DFT results

According to PBEsol, ordered W₀.₅Mo₀.₅Te₂ [#8] (remark: doubtful) has a mean electron effective mass of 0.45 electron masses.